When InSbGeS₄ (R3m, #160) is calculated with EV93, the direction-averaged hole mass m_h (harmonic mean) is 0.984 m₀.
When Mg₂SnS₃O (Cm, #8) (sheared by +3.6% between the [001] and [010] axes) is calculated with DFT-PBEsol (remark: without LO-TO splitting), the maximum zone-center phonon frequency (no LO-TO splitting) is 557 cm⁻¹.
When Y₄NS₃ (Cmmm, #65) is calculated with DFT-PBEsol, the elastic Debye temperature θ_D is 458.4 K.
In the lab, unstrained InS (orthorhombic, Pnnm) shows a band gap of 2.07 eV (4.2 K). We ran hybrid DFT (HSE06) on indium monosulfide (InS) (Pnnm, #58) ((001) plane strained biaxially by +1%) and found that its calculated bandgap energy is 2.20 eV.
When the zinc indium aluminum sulfide Zn₃InAlS₆ (R3m, #160) is calculated with PET-OMAD-S+D3(BJ) (machine-learned potential), the elastic stiffness coefficient c44 is 17.66 GPa and the Poisson's ratio (Hill) is 0.336.
We ran PET-OMat-S (machine-learned potential) on Hg₃Zn₃Se₄Te₂ (Cm, #8) and found that its formation enthalpy is -0.37 eV atom⁻¹.
When Pd₄Ni intermetallic (I4/mmm, #139) (uniaxial strain ∥ [110]: -1%) is calculated with r²SCAN-L, the density of states N(E) averaged over approximately E_F ± 0.2 eV is 1.266 states/eV per atom, the spin polarisation near the Fermi level is -46.38 % and the largest atomic spin magnetic moment is 0.948 μB.
We ran DFT (r2SCAN) on Ta₄TiW₅ intermetallic (P4/mmm, #123) and found that its density is 16.90 g/cm3, its ⟨d_NN⟩ is 2.781 Å, its a-axis lattice constant is 3.218 Å, its c lattice constant is 16.04 Å and its avg. NN distance at the Ti site (8 neighbors) is 2.765 Å.